{"compound": "a shorted capacitor of wurtzite Al0.67Sc0.33N (0001) between Mo(110) electrodes", "system": "8 cation planes thick, ordered alloy with zigzag chains of the rarer cation, bcc Mo strained to fit the film, abrupt single-domain model, polarized from bottom to top, with one N vacancy in the layer of cation plane 4 from the bottom, one per 83 Å², neutral cell, planes counted from the interface that the polarization points away from", "method": "r2SCAN+rVV10", "remark": "not checked against measurements", "change in band position relative to the Fermi level in cation plane 7 on introducing the defect [eV]": -0.13, "change in band position relative to the Fermi level in cation plane 8 on introducing the defect [eV]": -0.04}
{"compound": "a shorted capacitor of polar (Pca21) Hf0.5Zr0.5O2 (001) between W(110) electrodes", "system": "8 cation planes thick, ordered alloy, bcc W strained to fit the film, abrupt single-domain model, polarization counted from cubic fluorite, polarized from bottom to top, with one added O atom in the bottom electrode, one per 79 Å², neutral cell, planes counted from the interface that the polarization points away from", "method": "r2SCAN+rVV10", "remark": "not checked against measurements; the added atom left the layer that it was put in", "change in band position relative to the Fermi level in cation plane 7 on introducing the defect [eV]": 0.01, "change in band position relative to the Fermi level in cation plane 8 on introducing the defect [eV]": 0.01}
{"compound": "Ir(111)/wz-Al₀.₆₇Sc₀.₃₃N(0001)/Ir(111) heterostructure under short-circuit conditions", "system": "8 cation planes thick, ordered alloy with zigzag chains of the rarer cation, fcc Ir strained to fit the film, abrupt single-domain model, polarized from bottom to top, with one N moved from the film's outermost layer into the electrode at the top interface, one per 55 Å², neutral cell, planes counted from the interface that the polarization points away from", "method": "r2SCAN+rVV10", "remark": "not checked against measurements", "change in band position relative to the Fermi level in cation plane 7 on introducing the defect [eV]": -0.25, "change in band position relative to the Fermi level in cation plane 8 on introducing the defect [eV]": -0.24}